Calculations on chalcopyrite MnGeAs2 (on the r2SCAN structure) with G0W0 from r2SCAN+U with spin-orbit coupling yield a calculated E_gap of 1.65 eV.